Crystal & System & Method & Remark & Co 2p3/2 binding energy (referenced to the Fermi level, calibrated to one measured line) [eV] \\
\hline
bare RuAl (110) substrate & Co atom (bonded to 5 C, and to 2 Al and 2 Ru of the surface) of intact adsorbed CoCp2, adsorbate coverage of 1.00 per nm² & PBEsol ΔSCF on r2SCAN+rVV10 geometries & its lab check passed, but had no case like this; partly dissociated, with a bond stretched by over 18%; may be in another magnetic state; its calibration, in a metal, may not carry over; at best metastable, as a reacted form is lower; less sure for a transition metal in a compound & 777.97 \\